Au2Ga2HfLa in Amm2, neutral Au monovacancy, 24-atom cell, chemical potentials of the pure elements
functional: PET-OMAD-S (machine-learned potential)
formation energy E_f: 2.39 eV

InAl5 in P4/mmm, Ge substituting for Al (site 1 of 3), 1 in 20
functional: r2SCAN
ΔE_sub: 0.51 eV

ordered FeSi0.5Ge0.5 in P21
functional: PBEsol+DMFT
highest long-lived on-site d-electron moment in the paramagnetic (PM) phase: 0.547 Bohr magnetons
maximum equal-time d-shell moment: 1.733 Bohr magnetons
QP mass enhancement: 1.689

Sn2HgBi2 in P4/mbm, (100) surface, 12.9 Å film
functional: PET-OMat-S (machine-learned potential)
surface energy: 0.19 J m-2

NSSc4 in C2/m, (010)-oriented surface, 8.4 Å thick
functional: LDA
density of electronic states g(E) within roughly 0.2 eV on either side of the Fermi level: 1.050 states/eV per atom

TiSi in Cmmm, (010) surface, 10.3 Å film
functional: r2SCAN
average nearest-neighbour interatomic distance: 2.639 Å
extent of the slab's atomic coordinates along the surface normal: 8.419 Å
shortest interatomic contact: 2.638 Å

Mn2S4Ti in C2/m
functional: PBEsol
density of electronic states g(E) within roughly 0.2 eV on either side of the Fermi level: 0.656 states/eV per atom
spin polarisation near the Fermi level: -10.03 %
max. atomic spin moment ms: 2.404 Bohr magnetons

As4Co3P4Rh in P1
functional: optPBE-vdW
remark: doubtful: it includes the strain energy of another functional's geometry
formation energy referenced to the P21/c phases of RhAsP and CoAsP: 13.38 meV atom⁻¹

HfNiPd in I4mm, (110)-oriented surface, 9.3 Å thick
functional: PBEsol
density of electronic states g(E) within roughly 0.2 eV on either side of the Fermi level: 0.686 states/eV per atom

La6CO5 in C2/m, neutral O vacancy (site 3 of 3), 36-atom cell
functional: r2SCAN
density of electronic states g(E) within roughly 0.4 eV on either side of the Fermi level: 0.436 states/eV per atom

Ag2NbPd9 in P4/mmm
functional: r2SCAN+D3(BJ)
density of electronic states g(E) within roughly 0.4 eV on either side of the Fermi level: 0.745 states/eV per atom

Si5Yb3 in P31m
functional: r2SCAN+SOC
density of electronic states g(E) within roughly 0.4 eV on either side of the Fermi level: 3.570 states/eV per atom